With PBE0, we obtain for Sr4Zn2SbAsBi2 (space group Cm) (remark: doubtful: the cell and its end members may not have kept one structure) an energy of mixing from Sr2ZnAsBi and Sr2ZnSbBi in the Cmc21 structure of 5.790 meV/atom.